the gas-phase dissociative electron attachment e⁻ + Sn(dmamp) → Sn⁻ + dmamp, dmamp: 1-dimethylamino-2-methyl-2-propoxo | PBE0-D3(BJ)//ωB97X-D3(BJ) (remark: not checked against measurements) | thermodynamic threshold energy at 0 K: 2.33 eV
gas-phase abstraction pathway from WCl$_5$ + CH$_3$ to WCl$_4$ + CH$_3$Cl | ωB97X-D3(BJ) | ΔS$_r$(T = 298 K, P = 1 bar): 12.3 J/(mol K) | ΣZPE(products) − ΣZPE(reactants): 17.1 kJ mol⁻¹
gas-phase reaction HI → H + I | a collision-limit estimate on ωB97M(2)//PBE0-D3(BJ) with Lindemann falloff (remark: not checked against measurements) | log10(k$_{max}$ / s⁻¹) at 300 °C in 100 Pa N$_2$, with k$_{max}$ an upper bound on the rate constant: -19.4
cyclopentadienyl (Cp) adlayer on Ru(10-15), simulation cell of 1.35 nm² in the surface plane | rev-vdW-DF2 (remark: not checked against measurements) | E$_{form}$ per adsorbate (mean, 0.7 nm⁻², reference states CH$_4$(g), H$_2$(g)): 3.30 eV | E$_{form}$ per adsorbate (mean, 1.5 nm⁻², reference states CH$_4$(g), H$_2$(g)): 3.42 eV | E$_{form}$ per adsorbate (mean, 2.2 nm⁻², reference states CH$_4$(g), H$_2$(g)): 3.47 eV | E$_{form}$ per adsorbate (mean, 3.0 nm⁻², reference states CH$_4$(g), H$_2$(g)): 3.55 eV | E$_{form}$ per adsorbate (mean, 4.4 nm⁻², reference states CH$_4$(g), H$_2$(g)): 4.50 eV
Si-doped monoclinic Hf$_{0.5}$Zr$_{0.5}$O$_2$ (P21/c) with 3.12% of cation sites doped and uncompensated O vacancies on 1.56% of O sites, zero pressure, one Zr$_{16}$Hf$_{15}$SiO$_{63}$ SQS | DFT (PBEsol) (remark: not checked against measurements) | min(a$_{pc}$, b$_{pc}$, c$_{pc}$): 5.090 angstrom | b$_{pc}$ (a$_{pc}$ ≤ b$_{pc}$ ≤ c$_{pc}$): 5.173 angstrom | longest pseudocubic lattice parameter: 5.285 angstrom
C in place of one Si atom in the top plane of the Si/Ti-terminated TiSi(210) surface, axes b < c < a | rev-vdW-DF2 | C height above the topmost atoms of the clean surface: -0.50 angstrom | C displacement from the ideal lattice site: 0.51 angstrom | distance between C and the closest Si atom: 2.05 angstrom | distance between C and the closest Ti atom: 2.17 angstrom | Bader net atomic charge Q(C): -1.82 e | max. host atom displacement: 0.35 angstrom
clean surface of amorphous Al$_2$O$_3$, reaction Al* + 3 HCl(g) + 2 CO(g) → Al vacancy holding 3 H + AlCl3(CO)2(g) at a top Al atom (originally bonded to 3 O), lateral cell area of 1.11 nm² | HSE06-D3(BJ)//r2SCAN+rVV10 (remark: not checked against measurements; one patch of a glass that a learned potential made) | overall reaction energy, normalized per atom removed: -2.92 eV
amorphous In-Zn-O with In:Zn = 1:2, Zn atom (neighbours O at 1.92, 1.94, 2.06 and 2.09 Å; H at 1.94 Å; nearest metal Zn at 2.71 Å; 1.94 Å from the defect) at interstitial H (charge 0; as H on metal; nearest metals Zn at 1.8 Å, Zn at 1.8 Å, Zn at 1.9 Å, Zn at 2.8 Å and In at 3.2 Å) | r2SCAN meta-GGA (remark: a learned potential made the glass; this form is never the stable one in HSE06) | site-projected s spin magnetisation (PAW sphere): -0.004 electrons | p-projected spin density integrated over the atomic PAW sphere: 0.000 electrons | l = 2 spin population in the atom's PAW augmentation sphere: 0.024 electrons
antipolar orthorhombic (Pbca) Hf0.5Zr0.5O2 with Al on 3.12% of the cation sites, Ga on 3.12% of the cation sites and compensating vacancies on 1.56% of the O sites, stress-free, one quasi-random Hf15Zr15AlGaO63 cell | r2SCAN+rVV10 (remark: not checked against measurements) | min(a$_{pc}$, b$_{pc}$, c$_{pc}$): 5.001 angstrom | b$_{pc}$ (a$_{pc}$ ≤ b$_{pc}$ ≤ c$_{pc}$): 5.061 angstrom | longest pseudocubic lattice parameter: 5.215 angstrom
bare TiN(100) slab, full inhibitor layer of hexanethiol (bound by HexSH → C6H13S* + ½ H2), surface cell area 1.78 nm², 5.6 molecules nm⁻² | rev-vdW-DF2//r2SCAN+rVV10 (remark: r2SCAN+rVV10 missed its lab check on layers' densities and losses) | mean reaction energy per molecule: -1.49 eV | reaction energy of re-inserting the least stable molecule into the layer: -1.43 eV
hydroxylated monoclinic ZrO2(-111), with 4.5 bridging OH per nm², MoCl5 adsorbed on a full inhibitor layer of butanethiol (bound by BuSH + OH* → C4H9S* + H2O; 3.0 per nm²), less one molecule per cell,, 1.33 nm² cell, gas at 10 Pa | transition-state theory on optB88-vdW//r2SCAN+rVV10 (remark: not checked against measurements; with estimated vibrations) | log10 θ$_{eq}$ of the intact molecule at 400 °C, neglecting reactions: 0.0
amorphous phase of In-Ga-Zn-O with 2:2:1 cation stoichiometry, O atom (bonded to 3 In and 1 Ga at 1.95 to 2.48 Å), defect-free, melt-quenched sample 7 | LAK on r2SCAN geometries (remark: such values missed their lab check; a learned potential made the glass) | oxygen-17 quadrupolar coupling C_Q: 3.27 MHz